DFT results

compound & space group & case & functional & remark & total spin magnetic moment of the cell [μ_B] \\
\hline
In7P2Sb5 & Cm, no. 8 & neutral indium vacancy defect (Vac_{In}) (site 7 of 7), 42-atom cell & r²SCAN+rVV10 & doubtful & 1 \\